Computed values

According to PBEsol, AsBrSr2 (space group R-3m) (at the lattice parameters of Sr2AsCl) has an elastic constant C13 of 28.45 GPa, an elastic constant C33 of 47.34 GPa, an elastic constant C44 of 27.70 GPa, a Poisson's ratio (Hill average) of 0.259, a longitudinal speed of sound in a polycrystal of 3.896 km/s and a transverse speed of sound in a polycrystal of 2.222 km/s.

According to r2SCAN, Ag2Au4Ca (space group I4/mmm) has an energy of formation of -0.4 eV per atom.

At the RPA@r2SCAN level, MgO6Si2Zn (space group P3m1) shows an energy of formation of -2.2 eV per atom.

At the HSE06 level, Cs2SnF4I2 (space group I4/mmm) shows a mean electron mass of 0.49 electron masses.

At the r2SCAN+rVV10 level, Ag2As4Ca3Sn2 (space group P-3m1) (+0.5% isotropic strain within the (0001) plane) shows a lattice constant a of 4.350 Å, a lattice constant c of 17.05 Å, a density of 5.188 g/cm³, a mean distance to the nearest neighbour of 2.800 Å, a shortest distance from Ag to its first shell of neighbours of 2.513 Å and a longest distance from Ag to its first shell of neighbours of 2.513 Å.

According to TM, Ge3Hf8Ni (space group P422) has a density of states within about 0.4 eV of the Fermi level of 0.799 states/eV per atom.

At the r2SCAN level, Al5LaPd (space group P4/mmm) shows a density of states within about 0.2 eV of the Fermi level of 0.372 states/eV per atom, a shear modulus (Hill average) of 58.45 GPa, a Young's modulus (Hill average) of 142.5 GPa, an elastic constant C11 of 181.0 GPa, an elastic constant C12 of 28.54 GPa and an elastic constant C13 of 38.75 GPa.

According to OFR2, AlCa2Ir2 (space group Immm) (remark: doubtful: it includes the strain energy of another functional's geometry) has an energy of formation of -0.6 eV per atom.

According to optB88-vdW, NSbSe (space group P21/c) (-1% isotropic strain within the (001) plane) has a calculated band gap of 0.9 eV.

At the r2SCAN level, Nb3TiGe2Sn2 (space group P3m1) shows a density of 7.482 g/cm³, a mean distance to the nearest neighbour of 2.631 Å, a lattice constant a of 3.694 Å, a lattice constant c of 13.32 Å and a mean distance from the Ge site to its 6 nearest neighbours of 2.559 Å.

According to PBEsol, CCdCr2 (space group R3m) has a volume of 12 Å³ per atom.

At the PBEsol level, HfPdNi2Si4 (space group Pm) (-2.4% uniaxial strain along [001]) shows a lattice constant a of 5.354 Å, a lattice constant b of 3.695 Å, a lattice constant c of 5.567 Å, a density of 7.928 g/cm³, a mean distance to the nearest neighbour of 2.361 Å and a shortest distance from Pd to its first shell of neighbours of 2.480 Å.

According to LDA, C4H12Br2CuN20 (space group P4nc) has a hole mass (harmonic mean over directions) of 1.125 m_e and a largest spin moment on one atom of 0.573 μB.

At the MS-B86bl level, Pt7Ti (space group P-6m2) shows an energy of formation of -0.4 eV per atom.

At the PBEsol+DMFT level, Co3Rh5 (space group P4/mmm) shows a largest lasting moment of a d shell in the paramagnet of 0.824 μB, a largest instantaneous moment of a d shell of 1.700 μB and a mass enhancement of the quasiparticles of 1.831.

At the HSE12s+SOC level, Al2Ir3Ta (space group P4/mmm) (under 10 GPa) shows a density of states within about 0.2 eV of the Fermi level of 0.227 states/eV per atom.